{"formula": "ZrNbW2N4", "sg": "P-6m2", "case": "(11-20) surface, 4.4 Å film", "xc": "vdW-DF-cx", "remark": "doubtful: it includes the strain energy of another functional's geometry", "surface energy σ [J m-2]": 2.49}
{"formula": "SrCa₂Au₃ (110)", "sg": "No. 123", "case": "film 10.3 angstroms in thickness", "xc": "HSE06", "remark": "doubtful: it includes the strain energy of another functional's geometry", "surface energy σ [J m-2]": 0.56}